tetragonal Cu2LaSi2 (I4/mmm)
functional: RPBE + Boltzmann transport
remark: the same calculation in r2SCAN missed its lab check
ρa(673 K), phonon-limited: 30.7 μΩ cm
c-axis phonon-limited resistivity at 673 K: 29.7 μΩ cm
ρph,avg at 673 K (average over directions): 30.4 μΩ cm